DFT-PBEsol predicts that v_Se× (next to 6 Sn) in PbSn3Se4 [Pm-3m] (periodic cell with 32 atoms) has a mean outward relaxation of the nearest neighbours around the defect of -0.085 angstrom and a maximum host-atom displacement Δr_max of 0.085 angstrom.